{"formula": "BaSnS2", "sg": "#14", "case": "+2% uniaxial strain along [010]", "xc": "r²SCAN+rVV10", "orientationally averaged effective hole mass (harmonic average) [m₀]": 0.479, "strain energy per atom [meV atom⁻¹]": 1.634, "uniaxial stress (tension positive) [GPa]": 0.888}
{"formula": "ordered Si0.5Sn0.5", "sg": "#8", "case": "+1.5% biaxial strain in the (001) plane, other dimensions held", "xc": "PBEsol", "density of electronic states g(E) within roughly 0.2 eV on either side of the Fermi level [states/eV per atom]": 0.073, "strain energy per atom [meV atom⁻¹]": 5.181, "average in-plane stress (tensile positive) [GPa]": 2.017}